Relaxed structures from a DFT study of Fe on Ga's site at the Ga core of the perfect 60° dislocation in GaAs (F-43m)

They can include metastable forms and reference structures, such as a clean host or a free molecule. Learned potentials proposed many of the starting structures, and made any amorphous part.

The defect in the dipole's cell (As288FeGa287, charge +1, net moment 4 μB), relaxed in r2SCAN:
576
Lattice="18.9511 -19.7375 -0.8986 22.6495 19.7375 0.508 0 0 16.0337" pbc="T T T"
As 24.82 -0.434 -0.234
As 23.008 -3.701 0.003
Ga 18.335 -2.877 -0.01
Ga 25.325 -2.879 0.042
Ga 23.188 -6.164 0.142
As 16.093 -3.751 0.079
As 20.641 -16.858 0.212
Ga 23.022 -16.02 0.207
As 23.191 -13.553 0.237
As 25.614 -10.264 0.232
Ga 20.932 -9.449 0.222
As 20.878 -6.987 0.16
As 27.973 -6.898 0.214
Ga 16.27 -6.193 0.22
Ga 16.112 -16.042 0.268
As 16.274 -13.585 0.33
Ga 25.557 -12.754 0.252
Ga 18.578 -12.742 0.267
As 18.626 -10.284 0.268
Ga 27.96 -9.414 0.274
Ga 30.323 -5.952 0.272
As 30.342 -3.421 0.25
Ga 14.069 -9.485 0.386
As 14.012 -7.061 0.388
Ga 11.644 -3.012 0.409
As 11.136 -0.639 0.385
As 11.785 -10.296 0.515
Ga 32.84 -2.771 0.48
Ga 9.477 -6.368 0.621
As 7.164 -7.05 0.727
As 9.471 -3.986 0.749
As 40.423 -0.436 0.666
As 33.486 -0.339 0.743
Ga 35.887 0.431 0.698
As 36.452 2.857 0.841
Ga 5.172 -2.852 0.879
Ga 1.192 0.442 1.048
Ga 32.132 3.952 1.01
Ga 34.44 7.034 0.964
As 5.708 -0.436 1.074
Ga 8.133 0.339 1.069
As 8.82 2.75 1.139
As 29.901 3.081 1.147
As 32.128 6.343 1.067
Ga 27.563 7.073 1.245
Ga 29.816 10.279 1.166
Ga 11.356 3.46 1.267
As 11.315 6.009 1.252
Ga 13.652 6.928 1.329
As 13.659 9.446 1.278
As 27.523 9.495 1.261
Ga 16.003 10.272 1.35
Ga 25.333 13.59 1.341
Ga 25.446 3.746 1.418
As 18.405 6.151 1.41
As 25.31 6.192 1.357
Ga 20.711 6.981 1.406
As 20.67 9.443 1.378
Ga 22.973 10.281 1.352
As 23.03 12.74 1.381
As 16.068 12.758 1.356
Ga 18.424 13.556 1.397
As 25.507 16.043 1.423
As 14.443 -0.537 1.544
As 16.252 2.836 1.465
As 23.208 2.859 1.508
Ga 18.556 3.685 1.495
As 18.623 16.021 1.461
Ga 20.992 16.862 1.466
As 21.361 -0.437 1.749
As 28.221 -0.387 1.749
Ga 16.676 0.389 1.669
Ga 23.626 0.416 1.729
As 19.513 -3.712 2.018
Ga 21.796 -2.881 1.98
As 26.632 -3.603 2.058
Ga 14.929 -2.921 2.065
Ga 30.222 0.854 2.082
Ga 19.53 -16.023 2.222
Ga 22.041 -12.728 2.241
As 22.098 -10.262 2.229
Ga 24.431 -9.438 2.224
As 17.421 -7.012 2.226
As 24.402 -6.963 2.16
Ga 19.703 -6.169 2.155
Ga 26.727 -6.08 2.184
Fe 28.971 -2.736 2.166
As 17.194 -16.886 2.261
As 19.71 -13.563 2.265
Ga 15.177 -12.736 2.347
As 29.122 -10.308 2.294
Ga 17.485 -9.461 2.276
As 31.482 -6.885 2.312
As 15.2 -10.299 2.377
Ga 12.873 -6.265 2.409
As 12.745 -3.852 2.394
Ga 10.64 -9.524 2.541
Ga 33.854 -6.118 2.455
As 34.01 -3.636 2.505
As 10.615 -7.125 2.599
Ga 36.436 -2.871 2.568
As 36.963 -0.436 2.688
Ga 39.34 0.415 2.677
Ga 6.076 -6.207 2.754
Ga 8.461 -3.089 2.793
Ga 32.541 0.702 2.792
As 6.161 -3.775 2.859
Ga 35.449 3.776 2.863
As 35.536 6.201 2.948
As 2.269 -0.412 3.048
As 33.16 3.062 2.985
As 9.044 -0.723 3.097
Ga 4.646 0.442 3.075
As 5.202 2.868 3.108
Ga 7.651 3.629 3.137
Ga 30.996 7.109 3.092
As 30.965 9.512 3.149
Ga 28.763 3.892 3.163
As 7.761 6.12 3.162
As 28.717 6.303 3.23
Ga 10.14 6.903 3.234
As 12.667 2.711 3.31
Ga 12.493 10.332 3.26
Ga 26.394 10.305 3.28
As 26.428 12.742 3.33
Ga 13.145 0.244 3.427
As 26.589 2.922 3.43
Ga 14.988 3.64 3.426
As 14.879 6.124 3.357
As 21.881 6.159 3.416
Ga 17.206 6.967 3.4
Ga 24.16 7.007 3.365
As 17.181 9.443 3.364
As 24.112 9.458 3.35
Ga 19.508 10.263 3.381
As 19.574 12.73 3.399
Ga 21.9 13.565 3.394
Ga 24.433 16.892 3.441
As 19.765 2.857 3.525
Ga 22.043 3.701 3.497
As 22.1 16.025 3.462
As 17.896 -0.442 3.72
Ga 20.162 0.409 3.714
Ga 27.041 0.501 3.697
As 24.816 -0.432 3.777
As 23.003 -3.702 4.021
Ga 18.335 -2.876 4
Ga 25.319 -2.881 3.989
Ga 23.188 -6.166 4.144
As 16.093 -3.75 4.089
As 20.641 -16.858 4.22
Ga 23.022 -16.02 4.214
As 23.191 -13.553 4.245
As 25.614 -10.264 4.237
Ga 20.931 -9.45 4.229
As 20.877 -6.988 4.168
As 27.976 -6.9 4.207
Ga 16.27 -6.192 4.229
As 30.381 -3.445 4.172
Ga 16.112 -16.042 4.276
As 16.274 -13.586 4.338
Ga 25.557 -12.754 4.259
Ga 18.578 -12.742 4.274
As 18.625 -10.284 4.276
Ga 27.962 -9.416 4.276
Ga 30.331 -5.968 4.297
Ga 14.07 -9.483 4.394
As 14.012 -7.059 4.397
Ga 11.644 -3.014 4.417
As 11.135 -0.641 4.388
As 11.786 -10.293 4.523
Ga 32.851 -2.783 4.522
Ga 9.477 -6.369 4.63
As 7.164 -7.051 4.735
As 40.423 -0.435 4.674
As 33.498 -0.345 4.747
Ga 35.894 0.428 4.702
As 9.471 -3.986 4.757
As 36.453 2.856 4.849
Ga 5.172 -2.852 4.887
Ga 32.135 3.959 5.016
Ga 34.442 7.037 4.971
As 5.707 -0.436 5.082
Ga 8.13 0.339 5.078
Ga 1.192 0.442 5.056
As 8.819 2.749 5.147
As 32.129 6.349 5.074
As 29.897 3.105 5.158
Ga 29.816 10.278 5.174
Ga 11.356 3.46 5.275
As 11.315 6.008 5.259
Ga 13.652 6.928 5.337
Ga 27.564 7.07 5.251
As 13.659 9.445 5.285
As 27.523 9.492 5.268
Ga 25.333 13.59 5.349
Ga 25.447 3.745 5.428
As 18.405 6.151 5.419
As 25.311 6.19 5.367
Ga 20.711 6.981 5.415
As 20.67 9.444 5.386
Ga 16.003 10.272 5.359
Ga 22.973 10.282 5.361
As 23.03 12.74 5.39
As 16.068 12.759 5.364
Ga 18.424 13.556 5.406
As 25.507 16.043 5.431
As 16.252 2.836 5.474
As 23.21 2.859 5.519
Ga 18.556 3.686 5.504
As 18.623 16.022 5.466
Ga 20.992 16.863 5.474
As 14.442 -0.537 5.553
Ga 16.676 0.389 5.678
Ga 23.626 0.417 5.738
As 21.362 -0.437 5.76
As 28.271 -0.375 5.758
As 19.513 -3.712 6.029
Ga 21.795 -2.88 5.993
As 26.615 -3.652 6.054
Ga 14.929 -2.921 6.074
Ga 28.984 -2.794 6.096
Ga 30.264 0.885 6.057
Ga 19.53 -16.022 6.23
Ga 22.041 -12.729 6.249
As 22.097 -10.264 6.237
Ga 24.43 -9.445 6.23
As 17.422 -7.011 6.234
As 24.397 -6.97 6.165
Ga 19.704 -6.169 6.164
Ga 26.73 -6.129 6.185
As 17.195 -16.886 6.269
As 19.71 -13.563 6.273
As 29.121 -10.311 6.3
Ga 17.486 -9.46 6.284
As 31.49 -6.9 6.325
Ga 15.179 -12.733 6.355
As 15.201 -10.297 6.385
Ga 12.873 -6.264 6.418
As 12.745 -3.851 6.404
Ga 10.64 -9.524 6.549
Ga 33.862 -6.129 6.469
As 34.033 -3.646 6.522
As 10.615 -7.125 6.608
Ga 36.454 -2.871 6.582
As 36.967 -0.435 6.697
Ga 39.343 0.416 6.686
Ga 6.076 -6.207 6.763
Ga 8.462 -3.089 6.801
Ga 32.565 0.713 6.785
As 6.161 -3.775 6.867
Ga 35.454 3.781 6.869
As 33.165 3.073 6.991
As 35.538 6.205 6.956
As 9.045 -0.723 7.103
As 2.269 -0.412 7.056
Ga 4.646 0.441 7.084
As 5.201 2.868 7.116
Ga 7.651 3.629 7.145
Ga 30.996 7.11 7.1
Ga 28.763 3.898 7.18
As 7.76 6.119 7.17
As 28.716 6.307 7.24
Ga 10.14 6.9 7.242
As 30.965 9.512 7.157
As 12.666 2.711 7.318
Ga 12.495 10.318 7.273
Ga 26.395 10.304 7.288
As 26.428 12.741 7.338
Ga 13.143 0.244 7.435
As 26.599 2.905 7.434
Ga 14.987 3.64 7.434
As 14.878 6.123 7.365
As 21.881 6.158 7.425
Ga 17.206 6.966 7.409
Ga 24.161 7.006 7.375
As 17.181 9.442 7.372
As 24.113 9.457 7.359
Ga 19.508 10.263 7.39
As 19.575 12.73 7.407
Ga 21.901 13.566 7.403
Ga 24.433 16.892 7.449
As 19.765 2.857 7.534
Ga 22.043 3.701 7.507
As 22.1 16.026 7.47
As 17.897 -0.442 7.729
Ga 20.163 0.41 7.724
Ga 27.058 0.483 7.719
As 24.828 -0.435 7.784
As 23.022 -3.704 8.023
Ga 18.335 -2.876 8.01
Ga 25.34 -2.875 8.019
As 16.093 -3.75 8.098
As 20.641 -16.858 8.228
Ga 23.021 -16.021 8.223
As 25.611 -10.269 8.246
Ga 20.933 -9.449 8.238
As 20.879 -6.987 8.177
As 27.964 -6.917 8.221
Ga 16.271 -6.192 8.237
Ga 23.191 -6.169 8.153
As 30.343 -3.441 8.209
Ga 16.115 -16.04 8.284
As 16.275 -13.584 8.347
As 23.19 -13.554 8.253
Ga 25.556 -12.758 8.268
Ga 18.579 -12.741 8.283
As 18.627 -10.283 8.285
Ga 27.96 -9.432 8.286
Ga 30.312 -5.995 8.291
Ga 14.071 -9.483 8.403
As 14.013 -7.059 8.405
Ga 11.643 -3.012 8.426
As 11.135 -0.639 8.402
As 11.786 -10.293 8.532
Ga 32.877 -2.754 8.511
Ga 9.476 -6.368 8.638
As 7.164 -7.051 8.744
As 40.425 -0.435 8.683
Ga 35.902 0.435 8.711
As 9.47 -3.986 8.766
As 33.496 -0.326 8.754
Ga 5.173 -2.852 8.895
As 36.454 2.861 8.857
Ga 32.137 3.961 9.025
Ga 34.443 7.038 8.98
As 5.708 -0.436 9.09
Ga 8.133 0.339 9.085
Ga 1.193 0.442 9.065
As 32.13 6.35 9.083
As 8.819 2.749 9.155
As 29.899 3.107 9.17
Ga 29.816 10.278 9.183
Ga 11.355 3.459 9.283
As 11.314 6.007 9.268
Ga 13.653 6.924 9.347
Ga 27.563 7.072 9.261
As 13.661 9.44 9.297
As 27.523 9.494 9.277
Ga 25.453 3.733 9.434
As 18.405 6.151 9.427
As 25.314 6.182 9.373
Ga 20.711 6.98 9.423
As 20.67 9.443 9.394
Ga 16.005 10.267 9.369
Ga 22.973 10.282 9.369
As 23.031 12.74 9.398
As 16.072 12.753 9.376
Ga 18.428 13.554 9.416
Ga 25.334 13.59 9.357
As 25.508 16.043 9.439
As 16.251 2.835 9.482
As 23.213 2.855 9.526
Ga 18.555 3.685 9.512
As 18.63 16.019 9.479
Ga 20.998 16.862 9.485
As 14.442 -0.537 9.561
Ga 16.675 0.389 9.685
Ga 23.632 0.414 9.75
As 21.367 -0.439 9.766
As 28.273 -0.365 9.79
As 19.521 -3.711 10.035
Ga 21.806 -2.881 9.999
As 26.611 -3.655 10.081
Ga 14.928 -2.921 10.082
Ga 28.963 -2.778 10.144
Ga 30.266 0.895 10.086
Ga 19.531 -16.022 10.239
As 22.097 -10.264 10.246
Ga 24.43 -9.447 10.241
As 17.424 -7.01 10.242
As 24.395 -6.972 10.177
Ga 19.706 -6.168 10.172
Ga 26.728 -6.135 10.203
As 17.195 -16.885 10.277
As 19.71 -13.563 10.281
Ga 22.041 -12.73 10.258
As 29.121 -10.314 10.312
Ga 17.487 -9.459 10.293
As 31.481 -6.889 10.33
Ga 15.18 -12.732 10.364
As 15.202 -10.296 10.393
Ga 12.873 -6.265 10.426
As 12.744 -3.852 10.411
Ga 33.859 -6.127 10.473
As 34.019 -3.642 10.526
Ga 10.64 -9.524 10.558
As 10.615 -7.125 10.616
Ga 36.451 -2.869 10.587
As 36.966 -0.434 10.706
Ga 39.344 0.416 10.695
Ga 6.076 -6.207 10.771
Ga 8.461 -3.089 10.81
Ga 32.568 0.718 10.805
As 6.16 -3.776 10.876
Ga 35.457 3.783 10.879
As 33.168 3.077 11.001
As 35.539 6.207 10.965
As 9.044 -0.723 11.114
As 2.269 -0.412 11.065
Ga 4.646 0.441 11.092
As 5.201 2.868 11.125
Ga 30.997 7.11 11.11
Ga 7.651 3.628 11.154
Ga 28.762 3.901 11.192
As 7.76 6.118 11.179
As 28.716 6.309 11.249
As 30.965 9.513 11.166
As 12.666 2.71 11.327
Ga 10.14 6.897 11.252
Ga 12.492 10.32 11.279
Ga 26.394 10.305 11.297
As 26.428 12.742 11.347
Ga 13.145 0.244 11.444
As 26.599 2.906 11.447
Ga 14.988 3.638 11.443
As 14.879 6.121 11.374
As 21.882 6.157 11.431
Ga 17.207 6.963 11.417
Ga 24.161 7.005 11.379
As 17.183 9.439 11.381
As 24.113 9.456 11.365
Ga 19.51 10.261 11.398
As 19.578 12.728 11.417
Ga 21.904 13.565 11.411
As 19.765 2.856 11.54
Ga 22.043 3.699 11.514
As 22.105 16.025 11.479
Ga 24.436 16.892 11.457
As 17.896 -0.442 11.735
Ga 20.163 0.409 11.73
As 24.827 -0.435 11.799
Ga 27.056 0.485 11.755
As 23.022 -3.703 12.036
Ga 18.336 -2.877 12.014
As 16.093 -3.75 12.104
Ga 25.34 -2.873 12.051
As 20.641 -16.859 12.237
Ga 23.021 -16.021 12.232
Ga 20.933 -9.449 12.247
As 20.879 -6.987 12.186
As 27.964 -6.915 12.236
Ga 16.271 -6.192 12.245
Ga 23.191 -6.168 12.167
As 30.34 -3.436 12.228
Ga 16.115 -16.04 12.293
As 23.19 -13.554 12.262
Ga 25.556 -12.758 12.277
Ga 18.579 -12.741 12.292
As 18.627 -10.283 12.293
As 25.611 -10.268 12.257
Ga 27.96 -9.431 12.298
Ga 30.311 -5.992 12.307
As 16.275 -13.584 12.355
Ga 14.071 -9.483 12.411
As 14.013 -7.059 12.414
Ga 11.643 -3.014 12.434
As 11.134 -0.641 12.405
As 11.786 -10.292 12.54
Ga 32.878 -2.754 12.526
Ga 9.477 -6.368 12.647
As 40.423 -0.435 12.692
Ga 35.903 0.434 12.722
As 7.164 -7.051 12.753
As 9.47 -3.986 12.774
As 33.498 -0.327 12.767
Ga 5.173 -2.852 12.904
As 36.455 2.861 12.866
Ga 32.137 3.961 13.036
Ga 34.443 7.038 12.989
As 5.707 -0.436 13.099
Ga 8.13 0.339 13.095
Ga 1.192 0.442 13.074
As 32.13 6.351 13.092
As 8.819 2.749 13.164
As 29.9 3.106 13.179
Ga 29.816 10.278 13.192
Ga 11.355 3.459 13.292
As 11.314 6.007 13.278
Ga 27.563 7.072 13.271
As 13.661 9.442 13.303
As 27.523 9.494 13.286
Ga 25.446 3.743 13.441
As 18.405 6.15 13.435
As 25.311 6.189 13.38
Ga 13.652 6.925 13.354
Ga 20.711 6.98 13.43
As 20.671 9.442 13.403
Ga 16.004 10.269 13.375
Ga 22.974 10.281 13.377
As 23.031 12.739 13.407
As 16.071 12.755 13.38
Ga 18.427 13.554 13.421
Ga 25.334 13.59 13.366
As 25.508 16.043 13.449
As 16.252 2.835 13.49
As 23.209 2.856 13.533
Ga 18.556 3.684 13.52
As 18.63 16.02 13.484
Ga 20.997 16.863 13.49
As 14.442 -0.537 13.569
Ga 16.676 0.388 13.693
As 21.361 -0.438 13.773
As 28.265 -0.367 13.818
Ga 23.626 0.414 13.763
As 19.514 -3.712 14.041
Ga 21.796 -2.881 14.007
As 26.616 -3.647 14.104
Ga 14.929 -2.921 14.089
Ga 30.259 0.892 14.098
Ga 19.53 -16.023 14.248
As 24.397 -6.969 14.188
Ga 19.704 -6.169 14.181
Ga 26.73 -6.125 14.22
Ga 28.984 -2.782 14.195
As 17.194 -16.886 14.287
As 19.71 -13.563 14.29
Ga 22.041 -12.729 14.267
As 22.097 -10.263 14.255
As 29.121 -10.31 14.323
Ga 17.486 -9.46 14.301
Ga 24.43 -9.444 14.251
As 17.422 -7.011 14.251
As 31.485 -6.891 14.339
Ga 15.18 -12.733 14.372
As 15.201 -10.297 14.402
Ga 12.873 -6.264 14.434
As 12.744 -3.851 14.42
Ga 33.86 -6.125 14.477
As 34.031 -3.643 14.532
Ga 10.641 -9.524 14.566
As 10.615 -7.125 14.625
Ga 36.452 -2.87 14.592
As 36.963 -0.435 14.718
Ga 39.341 0.416 14.705
Ga 6.076 -6.207 14.78
Ga 8.462 -3.089 14.819
Ga 32.561 0.716 14.817
As 6.161 -3.775 14.885
Ga 35.457 3.782 14.888
As 33.168 3.074 15.009
As 35.539 6.206 14.973
As 9.046 -0.723 15.121
As 2.269 -0.412 15.073
Ga 4.646 0.441 15.102
As 5.201 2.868 15.133
Ga 30.996 7.11 15.119
Ga 7.651 3.629 15.163
Ga 28.763 3.898 15.203
As 7.76 6.119 15.188
As 30.966 9.512 15.175
As 12.666 2.71 15.335
As 28.717 6.307 15.259
Ga 10.14 6.901 15.261
Ga 12.493 10.324 15.285
Ga 26.394 10.305 15.305
As 26.589 2.923 15.449
As 14.879 6.123 15.382
As 21.881 6.158 15.44
Ga 17.206 6.965 15.425
Ga 24.16 7.007 15.389
As 17.181 9.442 15.389
As 24.112 9.457 15.374
Ga 19.509 10.263 15.406
As 19.575 12.729 15.425
As 26.428 12.742 15.355
Ga 21.902 13.565 15.419
Ga 13.144 0.243 15.452
As 19.765 2.856 15.549
Ga 14.988 3.639 15.451
Ga 22.043 3.7 15.522
As 22.101 16.025 15.488
Ga 24.433 16.891 15.466
As 17.895 -0.442 15.744
Ga 20.162 0.408 15.739
Ga 27.043 0.514 15.777
